## KAgBiCl6 in C2
r²SCAN+rVV10 shifted to the HSE06 gap results
refractive index at 589 nm (at 37° from a): 1.79
refractive index at 589 nm (at 41° from c): 2.10
refractive index at 589 nm (along b): 2.15

## Ba2ScO3F in P4/nmm, tetragonal
r²SCAN shifted to the HSE06 gap results
refractive index at 589 nm (across c): 1.90
refractive index at 589 nm (along c): 1.91

## LaCe2GeN5 in I4/mcm, tetragonal
r²SCAN shifted to the HSE06 gap results
refractive index at 589 nm (across c): 3.94
refractive index at 589 nm (along c): 3.54

## Li2TiV2O6 in P-1
r²SCAN+U shifted to the HSE06 gap results
refractive index at 589 nm (at 31° from b): 1.97
refractive index at 589 nm (at 18° from a): 2.27
refractive index at 589 nm (at 54° from c): 2.52